Calculated properties

Task: estimate the r2SCAN meta-GGA result for LiNbO3 in R3c (LiNbO3-type structure, in tension along [10-11], other stresses relaxed) (remark: the structure may change to another form before the highest stress; past the first instability in r2SCAN).
Answer: shortest Li–O bond length at peak stress among bonds present in the unstrained crystal 2.02 Å, maximum Li–O bond length at peak stress (bonds as defined in the unstrained crystal) 3.34 Å, shortest Nb–O bond length at peak stress among bonds present in the unstrained crystal 1.81 Å and maximum Nb–O bond length at peak stress (bonds as defined in the unstrained crystal) 2.59 Å